Formula	Space group	System	Method	Remark	Result	lab value
orthorhombic tridymite (SiO2)	C2221	at 4.5 GPa	r2SCAN+D3(BJ)	-	calculated band gap E$_g$ 6.6 eV	SiO2 (phase not stated) at ambient pressure: band gap = 9.0 eV (300 K)
AsBaRb	P6$_3$/mmc	-	PBEsol	-	elastic constant C$_{13}$ 13.61 GPa; elastic constant C$_{33}$ 43.61 GPa; elastic constant C$_{44}$ 22.96 GPa; Poisson's ratio ν$_H$ in the Hill approximation 0.231; longitudinal sound velocity v$_l$ (polycrystalline) 3.245 km/s; shear sound speed (polycrystalline) 1.920 km/s	-
InPtRhSc	F-43m	-	HSE12	-	mean density of states in a window of roughly ±0.2 eV centred on E$_F$ 0.559 states/eV per atom; mean Fermi velocity ⟨v$_F$⟩ 6.265 10⁵ m/s	-
O$_4$Rb$_2$SbTl	Imm2	-	mBEEF	-	conduction-band effective mass 0.77 m_e	-
rhombohedral BiAlO3	R3c	-	r²SCAN	-	Voigt–Reuss–Hill shear modulus 77.61 GPa; Young's modulus E in the Hill approximation 196.4 GPa; elastic constant C$_{11}$ 318.3 GPa; elastic constant C$_{12}$ 115.8 GPa; elastic constant C$_{13}$ 41.99 GPa	-
PbTi$_3$	Cmcm	-	HSE06	-	mean density of states in a window of roughly ±0.2 eV centred on E$_F$ 0.641 states/eV per atom	-
Nb3Al5	Cmmm	-	HSE06	doubtful: it includes the strain energy of another functional's geometry	formation energy per atom -0.4 eV per atom	-
BrTeTl$_3$	C2/m	+1.5% biaxial strain in the (100) plane	WC	-	strain energy per atom 0.831 meV per atom; average in-plane normal stress (+ tensile, − compressive) 0.238 GPa	-